Calculated properties

LaBi3Sc2Al2O12 (P-4, no. 81)
functional: SevenNet-0 (machine-learned potential)
remark: doubtful: the cell and its end members may not have kept one structure
mixing enthalpy with respect to I4/m La2ScAlO6 and I4/m Bi2ScAlO6: 3.875 meV atom⁻¹